DFT-PBEsol predicts that hexagonal KGeSb in P63mc, hexagonal has a heat of formation of -0.25 eV atom⁻¹.